Relaxed structures from a DFT study of these cases:
- the reaction Ba(HCOO)* + F* + HCOOH(g) → Ba(HCOO)2* + HF(g) at a top Ba atom (originally bonded to 7 F) on BaF2(111)
- the reaction Ba(HCOO)2* → Ba vacancy + Ba(HCOO)2(g) at a top Ba atom (originally bonded to 7 F) on BaF2(111)
- the reaction Ba* + 2 F* → Ba vacancy + BaF2(g) at a top Ba atom (originally bonded to 7 F) on BaF2(111)
- the reaction Ba* + 2 F* + 2 HCOOH(g) → Ba vacancy + Ba(HCOO)2(g) + 2 HF(g) at a top Ba atom (originally bonded to 7 F) on BaF2(111)
- the etch reaction BaF2(s) + 2 HCOOH(g) → Ba(HCOO)2(g) + 2 HF(g) of bulk BaF2 (Fm-3m)
- a top Ba atom (originally bonded to 7 F) carrying 1 HCOO (the surface has 1 F fewer) on BaF2(111)
- a top Ba atom (originally bonded to 7 F) carrying 2 HCOO (the surface has 2 F fewer) on BaF2(111)

They can include metastable forms and reference structures, such as a clean host or a free molecule. Learned potentials proposed many of the starting structures, and made any amorphous part.

A slab (27 Ba, 2 C, 52 F, 2 H and 4 O atoms), relaxed in r2SCAN+rVV10 with the first 18 atoms held:
87
Lattice="13.0726 0 0 6.5363 11.3212 0 0 0 27.5" pbc="T T F"
F 0 -0.001 6
F 4.357 -0.001 6
F 8.715 -0.001 6
F 2.179 3.773 6
F 6.536 3.773 6.001
F 10.894 3.773 6.001
F 4.357 7.547 6.001
F 8.715 7.547 6.001
F 13.072 7.547 6
Ba 4.357 2.515 6.801
Ba 8.715 2.515 6.802
Ba 13.072 2.515 6.801
Ba 6.536 6.289 6.801
Ba 10.893 6.289 6.801
Ba 15.251 6.289 6.801
Ba 8.715 10.063 6.801
Ba 13.072 10.063 6.801
Ba 17.43 10.063 6.801
F 2.178 1.257 7.699
F 6.536 1.257 7.707
F 10.894 1.258 7.705
F 4.357 5.033 7.724
F 8.713 5.031 7.715
F 13.073 5.032 7.707
F 6.536 8.805 7.702
F 10.894 8.804 7.696
F 15.251 8.802 7.71
F 4.356 2.518 9.437
F 8.716 2.515 9.441
F 13.071 2.518 9.438
F 6.537 6.289 9.439
F 10.891 6.285 9.436
F 15.249 6.284 9.442
F 8.716 10.063 9.426
F 13.076 10.062 9.432
F 17.428 10.066 9.434
Ba 2.181 1.255 10.334
Ba 6.536 1.261 10.349
Ba 10.892 1.259 10.35
Ba 13.072 5.031 10.346
Ba 6.536 8.804 10.337
Ba 10.894 8.806 10.323
Ba 15.253 8.798 10.348
Ba 4.364 5.037 10.375
Ba 8.703 5.028 10.365
F 8.723 7.553 11.247
F 17.434 7.558 11.238
F 6.539 11.313 11.248
F 10.892 11.316 11.244
F 2.187 3.771 11.262
F 6.523 3.772 11.26
F 10.891 3.789 11.273
F 13.064 7.549 11.25
F 15.252 11.302 11.261
F 2.171 1.248 12.964
F 6.536 1.23 12.985
F 10.906 1.267 12.968
F 8.661 5.064 13.022
F 13.117 5.056 12.993
F 15.242 8.729 13.02
F 6.562 8.775 12.985
F 10.898 8.805 12.965
F 4.346 5.1 13.074
Ba 0.007 0.006 13.885
Ba 2.173 3.714 13.883
Ba 10.885 3.775 13.902
Ba 8.759 7.583 13.881
Ba 13.019 7.561 13.881
Ba 17.463 7.634 13.923
Ba 10.896 11.312 13.884
Ba 15.251 11.308 13.893
Ba 6.532 3.698 13.963
F 4.313 2.467 14.62
F 8.751 2.473 14.614
F 17.443 10.123 14.622
F 13.068 2.511 14.665
F 10.89 6.297 14.669
F 13.063 10.047 14.671
F 8.728 10.074 14.67
O 15.047 6.177 15.197
O 6.596 6.503 15.152
C 6.489 5.939 16.305
C 15.593 6.445 16.328
O 6.532 4.722 16.502
O 16.659 7.047 16.484
H 15.043 6.097 17.226
H 6.347 6.619 17.165

A slab (27 Ba, 2 C, 52 F, 2 H and 4 O atoms), relaxed in r2SCAN+rVV10 with the first 18 atoms held:
87
Lattice="13.0726 0 0 6.5363 11.3212 0 0 0 27.5" pbc="T T F"
F 0 -0.001 6
F 4.357 -0.001 6
F 8.715 -0.001 6
F 2.179 3.773 6
F 6.536 3.773 6.001
F 10.894 3.773 6.001
F 4.357 7.547 6.001
F 8.715 7.547 6.001
F 13.072 7.547 6
Ba 4.357 2.515 6.801
Ba 8.715 2.515 6.802
Ba 13.072 2.515 6.801
Ba 6.536 6.289 6.801
Ba 10.893 6.289 6.801
Ba 15.251 6.289 6.801
Ba 8.715 10.063 6.801
Ba 13.072 10.063 6.801
Ba 17.43 10.063 6.801
F 2.176 1.257 7.703
F 6.536 1.257 7.697
F 10.894 1.256 7.709
F 4.358 5.032 7.693
F 8.715 5.031 7.713
F 13.072 5.029 7.71
F 6.534 8.805 7.722
F 10.894 8.805 7.698
F 15.255 8.806 7.718
F 4.354 2.513 9.425
F 8.718 2.517 9.436
F 13.069 2.515 9.44
F 6.538 6.291 9.437
F 10.894 6.286 9.443
F 15.246 6.291 9.435
F 8.709 10.061 9.438
F 13.079 10.06 9.433
F 17.433 10.066 9.443
Ba 2.178 1.263 10.342
Ba 6.533 1.261 10.328
Ba 10.892 1.258 10.348
Ba 4.355 5.031 10.33
Ba 10.897 8.805 10.328
Ba 8.707 5.033 10.361
Ba 13.076 5.027 10.359
Ba 6.525 8.797 10.371
Ba 15.268 8.803 10.363
F 6.533 3.765 11.25
F 10.894 11.319 11.234
F 8.707 0.005 11.251
F 2.185 3.775 11.27
F 10.88 3.767 11.274
F 4.356 7.537 11.26
F 8.711 7.562 11.262
F 13.09 7.557 11.258
F 6.538 11.312 11.267
F 4.395 5.034 12.935
F 10.894 1.212 12.998
F 2.167 1.256 12.974
F 6.532 1.261 12.967
F 13.06 5.021 12.984
F 8.665 5.065 13.008
F 10.91 8.807 12.961
F 15.339 8.844 13.045
F 6.477 8.776 13.065
Ba 0.044 0.034 13.884
Ba 8.663 0.05 13.88
Ba 6.491 3.735 13.91
Ba 2.212 3.782 13.932
Ba 10.886 3.779 13.901
Ba 8.777 7.59 13.898
Ba 13.076 7.553 13.881
Ba 10.895 11.309 13.866
Ba 4.32 7.436 13.964
F 4.344 2.439 14.602
F 15.182 6.284 14.609
F 8.697 2.53 14.675
F 13.077 2.522 14.672
F 10.915 6.297 14.669
F 8.729 10.088 14.664
F 13.071 10.071 14.671
O 6.85 6.317 15.227
O 17.38 10.337 15.206
O 5.013 5.288 15.926
C 6.055 5.929 16.148
C 17.566 9.729 16.318
O 17.935 8.557 16.441
H 6.328 6.182 17.187
H 17.376 10.324 17.235

A slab (27 Ba, 2 C, 52 F, 2 H and 4 O atoms), relaxed in r2SCAN+rVV10 with the first 18 atoms held:
87
Lattice="13.0726 0 0 6.5363 11.3212 0 0 0 27.5" pbc="T T F"
F 0 -0.001 6
F 4.357 -0.001 6
F 8.715 -0.001 6
F 2.179 3.773 6
F 6.536 3.773 6.001
F 10.894 3.773 6.001
F 4.357 7.547 6.001
F 8.715 7.547 6.001
F 13.072 7.547 6
Ba 4.357 2.515 6.801
Ba 8.715 2.515 6.802
Ba 13.072 2.515 6.801
Ba 6.536 6.289 6.801
Ba 10.893 6.289 6.801
Ba 15.251 6.289 6.801
Ba 8.715 10.063 6.801
Ba 13.072 10.063 6.801
Ba 17.43 10.063 6.801
F 2.177 1.258 7.703
F 6.538 1.257 7.699
F 10.892 1.257 7.707
F 4.355 5.032 7.714
F 8.713 5.033 7.718
F 13.074 5.031 7.716
F 6.537 8.802 7.709
F 10.893 8.804 7.7
F 15.251 8.805 7.699
F 4.359 2.515 9.433
F 8.717 2.522 9.443
F 13.066 2.515 9.441
F 6.532 6.284 9.442
F 10.896 6.282 9.439
F 15.25 6.291 9.437
F 8.713 10.064 9.429
F 13.073 10.063 9.427
F 17.433 10.064 9.435
Ba 2.177 1.258 10.345
Ba 6.538 1.255 10.333
Ba 6.548 8.798 10.347
Ba 10.889 8.803 10.333
Ba 15.248 8.808 10.328
Ba 10.894 1.259 10.351
Ba 4.346 5.028 10.357
Ba 8.711 5.042 10.368
Ba 13.081 5.029 10.366
F 2.186 3.768 11.248
F 8.723 7.554 11.245
F 13.072 7.554 11.248
F 17.428 7.556 11.244
F 10.898 11.319 11.238
F 6.521 3.772 11.262
F 10.892 3.79 11.285
F 6.533 11.302 11.26
F 15.25 11.308 11.252
F 2.177 1.243 12.974
F 6.554 1.248 12.964
F 10.878 1.253 12.976
F 4.335 5.088 13.032
F 8.644 5.069 13.036
F 13.15 5.067 13.026
F 6.542 8.73 13.017
F 10.914 8.813 12.975
F 15.251 8.764 12.978
Ba 8.717 0.002 13.89
Ba 6.516 3.713 13.883
Ba 10.894 3.779 13.909
Ba 13.041 7.586 13.879
Ba 17.421 7.608 13.86
Ba 6.537 11.306 13.893
Ba 10.903 11.316 13.878
Ba 2.176 3.686 13.95
Ba 8.785 7.589 13.952
F 4.388 2.468 14.628
F 13.03 2.473 14.61
F 10.94 6.284 14.626
F 8.734 10.107 14.611
F 8.707 2.51 14.666
F 13.08 10.074 14.669
F 17.424 10.068 14.663
O 6.311 6.163 15.187
O 15.261 6.552 15.2
C 15.277 5.949 16.334
C 6.812 6.479 16.327
O 15.197 4.73 16.499
O 7.813 7.179 16.499
H 6.282 6.078 17.215
H 15.373 6.602 17.226

A molecule (1 Ba, 2 C, 2 H and 4 O atoms), relaxed in r2SCAN+rVV10:
9
pbc="F F F"
Ba -0.008 -0.016 0.003
O -2.051 1.437 -0.685
C -2.186 0.817 -1.776
O -1.448 -0.134 -2.16
H -3.011 1.128 -2.444
O 2.422 0.084 0.917
C 2.188 -0.812 1.775
O 1.076 -1.392 1.927
H 3.018 -1.112 2.443
